Formula, Space group, Case, Functional, Remark, Result
chalcopyrite AgAlTe2, -, "Sc-for-Ag substitution, 1 in every 10 substituted", PBEsol, -, ΔE_sub 0.32 eV
(100) La4BBrCl4 surface, C2/m, 8.6 Å thick film, r²SCAN, -, theoretical energy band gap 0.00 eV
D03 Fe3Ge, -, "Al-for-Fe substitution (next to 8 Fe), 1 in every 24 substituted", r²SCAN, -, ΔE_sub 0.59 eV
KAlS2 (potassium aluminum sulfide), C2, "neutral K vacancy defect, 32-atom host supercell", r²SCAN, -, average outward displacement of the defect's nearest neighbors -0.056 Å; maximum change in position of a host atom 0.249 Å
(010) BaCuSbSe3 surface, P21/m, 8.2 Å thick film, LDA, -, EA 3.39 eV
YSc2Te4 (yttrium scandium telluride), -, "(001) film, thickness: approx. 13 Å, indexing: ordered cell", PBEsol, -, unit cell dimension a 4.120 Å; unit-cell parameter b 15.67 Å; average nearest-neighbor distance 2.805 Å; height difference Δz between the highest and lowest atoms 12.27 Å
ordered Ba0.5Ca0.5, P4/nmm, -, HSE06, -, theoretical energy band gap 0.00 eV
GaAl3N2P2, Cm, "(010) surface, 8.6 Å film", r²SCAN, -, specific surface energy 0.38 J/m²
ordered BaIn3.5Al0.5, C222, "Pb-for-In substitution (site 1 of 5), 1 in every 21 substituted", HSE06, -, average DOS within approximately ±0.4 eV of the Fermi level 0.259 states/eV per atom
K3In2Br5 (potassium indium bromide), I4/mmm, -, HSE06, -, mean atomic volume 37.2 Å3/atom
Y3Fe4B4C3, I4/mmm, "F-for-B substitution (site 1 of 2), dopant: F, 12.5%", PBEsol, -, unit cell dimension a 3.463 Å; c-axis length 27.45 Å; mean nearest-neighbor distance dNN of the dopant site 2.163 Å; lattice volume change on a per-atom basis 2.912 %
Sr2CoVO6 (strontium cobalt vanadium oxide), Fm-3m, -, WC, -, theoretical energy band gap 0.22 eV
Y2PtSi (yttrium platinum silicide), Amm2, "(010) surface plane, 4.0 Å thick film", rev-vdW-DF2, -, EA 2.39 eV
CsFeI2Br, C2/m, -, SCAN+rVV10, -, maximum site-projected spin moment 3.421 μ_B
trigonal silver fulminate (AgNCO), R-3, "Hg-for-Ag substitution, 1 in every 6 substituted", r²SCAN, -, c-axis length 5.718 Å; mean dopant–neighbour distance over the 2 closest atoms 2.798 Å; lattice volume change on a per-atom basis -0.377 %
ZrMoO4, Cmmm, -, r²SCAN, -, unit cell dimension a 6.710 Å; unit-cell parameter b 6.742 Å; c-axis length 3.229 Å; density 5.711 g/cc; average nearest-neighbor distance 2.040 Å; smallest interatomic separation 2.018 Å
Sc2ZrN3 (scandium zirconium nitride), P-3m1, "(10-10) surface plane, 5.5 Å thick film", r²SCAN+SOC, -, average DOS within approximately ±0.2 eV of the Fermi level 0.252 states/eV per atom
TiMo2S3Se3, Cm, -, r²SCAN+D3(BJ), -, theoretical energy band gap 0.16 eV
LaPtAs, -, "(110) film, about 7 Å thick (on the ordered crystal's own axes)", PBEsol, -, EA 3.57 eV
Y3Sc2In2N7 (yttrium scandium indium nitride), R3m, "Ti-for-Y substitution (site 1 of 3), 1 in every 9 substituted", MACE-MPA-0 (machine-learned potential), -, ΔE_sub 0.40 eV
ordered In0.2Ga0.8N, Imm2, "C-for-N substitution (next to 2 Ga and 2 In), 1 in every 15 substituted", MACE-MPA-0 (machine-learned potential), -, ΔE_sub 2.27 eV
NiAlNO, P4/nmm, "(101) surface, 9.4 Å film", PBEsol, -, valence band maximum below the vacuum level 4.32 eV
ordered InCl0.25I0.75, Cmmm, "neutral In vacancy defect (next to 2 Cl and 4 I), 32-atom host supercell", r²SCAN, doubtful: the cell's symmetry or starting geometry may have kept it from a lower structure, average outward displacement of the defect's nearest neighbors 0.148 Å; maximum change in position of a host atom 0.484 Å
Pd3NiSi4, Pm, "Ga substituting for Si (site 2 of 4), 1 in 16", LDA, doubtful: it includes the strain energy of another functional's geometry, ΔE_sub -0.15 eV
GaAl7N7As, Pm, -, r²SCAN, -, theoretical energy gap between occupied and unoccupied states 0.158 eV
TiSi2 (titanium silicide), C2/c, "Nb-for-Ti substitution, 1 in every 10 substituted", vdW-DF-cx, doubtful: it includes the strain energy of another functional's geometry, ΔE_sub 0.45 eV
Au-Zn-In compound Au2Zn2In, I4/mmm, -, r²SCAN+D3(BJ)+SOC, doubtful: it includes the strain energy of another functional's geometry, formation energy from the elements -0.18 eV per atom
Hf5NbRh4, P4/mmm, "(110) surface, 9.3 Å film", r²SCAN+SOC, -, average DOS within approximately ±0.2 eV of the Fermi level 0.729 states/eV per atom
alpha-CuP2O4H4, -, "Si-for-P substitution, dopant: Si, 12.5%", r²SCAN+D3(BJ), -, unit cell dimension a 7.039 Å; unit-cell parameter b 5.275 Å; c-axis length 6.131 Å; mean dopant–neighbour distance over the 4 closest atoms 1.558 Å; lattice volume change on a per-atom basis -0.481 %
InSbSe2, R-3m, "P substituting for Se, 1 in 14", LDA, -, theoretical energy gap between occupied and unoccupied states 0.000 eV
Y-Pd-Ni-In compound YPdNiIn, F-43m, "(110) surface plane, 4.6 Å thick film", HSEsol+SOC, -, theoretical energy band gap 0.00 eV
InGa2Al3Sb6, Cm, "Si substituting for Ga (site 2 of 2), 1 in 6", r²SCAN, doubtful, ΔE_sub 1.42 eV